First-principles data

crystal, space group, case, functional, remark, crystallographic density Dx [g/cm^3], ΔV/V0 vs. the defect-free crystal with equal site count (uncertainty ≥ 0.5 percentage points) [%]
dizirconium silicide, I4/mcm, "random distribution of zirconium vacancies, 6.2 per 100 lattice sites, i.e. 9% of the Zr sublattice, ferromagnetic initialization", GGA-PBEsol, from only one cell; not fully relaxed; relaxed without spin, 5.77, -1.7